rev-vdW-DF2 predicts that CH2C(O)CHC(CH)O/Ru(0001) (remark: this method missed its lab check) has a formation energy (against CH4(g), H2O(g) and H2(g)) of 4.69 eV. HSE06 (relaxed in HSE06) predicts that interstitial oxygen in low-density amorphous InGaZnO4 (4.75 g/cm³) (peroxide site, distances for charge 0: r(In–O_a) = 2.17, 2.25 Å, r(Zn–O_b) = 2.09 Å, r(In–O_b) = 2.16 Å, E_C − E_F = 0, ref. ½O2) (remark: a learned potential made the glass; not checked against measurements, and a related check on crystals missed; one site in one model) has a formation energy (charge 0) of 0.46 eV.